* Ge5C in No. 156, neutral C monovacancy, 24-site supercell, μ_Ge at the Ge-rich limit: r²SCAN defect formation enthalpy ΔHf 1.01 eV
* Ni2GeSi in P21, (100) surface, 13.8 Å film: MACE-MPA-0 (machine-learned potential) surface formation energy 0.72 J/m^2
* Sr2TiRuO6 in No. 87: PBE magnetic moment per atom 0.20 μB/atom
* D03 CrFe3: PBE (remark: doubtful) theoretical density 8.050 g/cm^3, mean nearest-neighbour (NN) spacing 2.450 Å, lattice parameter a 5.658 Å, average nearest-neighbor distance around Cr (CN = 8) 2.450 Å, average nearest-neighbor distance around Fe (CN = 8) 2.450 Å
* GaAlS3 (010) in No. 9, thickness t = 12.8 Å: PBEsol VBM depth below vacuum 6.44 eV
* ZnBi2Se4 in R-3m: PBE+D3(BJ) lattice parameter a 4.044 Å, cell parameter along the c axis 37.52 Å, theoretical density 7.494 g/cm^3, mean nearest-neighbour (NN) spacing 2.780 Å, mean interlayer distance 12.51 Å
* NiAl (10-11) in No. 191, thickness t = 7.6 Å: EAM (force field) surface formation energy 1.63 J/m^2
* FeAlGaF9 in No. 156: PET-OMat-S (machine-learned potential) mean atomic volume 13.6 Å³ per atom
* Pt2SeSTe2 in P3m1: r2SCAN+D3(BJ) (remark: doubtful) N(E) within ~0.4 eV of EF 0.338 states/eV per atom
* PbTi3O8 in No. 65, neutral O monovacancy (next to 1 Pb and 2 Ti), 24 atoms per supercell: HSE06 computed largest gap near EF 2.645 eV, computed energy gap between occupied and unoccupied states 2.645 eV
* TiSi (010) in No. 65, thickness t = 12.4 Å: PBEsol surface formation energy 1.37 J/m^2
* TaMoN2 (11-20) in No. 194, thickness t = 7.3 Å: PET-OMat-S (machine-learned potential) surface formation energy 2.37 J/m^2